DFT results

TiSi₂(010) [Cmcm] on a Mg₂SiO₄(100) substrate
functional: r2SCAN+rVV10
shortest film–substrate distance: 2.17 Å
interface dipole: 1.76 eV

LaRh₂(111) on a Ge₂As₂Te₅(0001) substrate
functional: r2SCAN+rVV10
shortest film–substrate distance: 2.47 Å
interface dipole: -1.24 eV

Al(100) on a Ca₄P₂O(001) substrate
functional: r2SCAN+rVV10
shortest film–substrate distance: 2.48 Å
interface dipole: 2.06 eV

Ag(100) on a HgCdTe₂(001) [zincblende (100)] substrate
functional: r2SCAN+rVV10
shortest film–substrate distance: 2.76 Å
interface dipole: -0.193 eV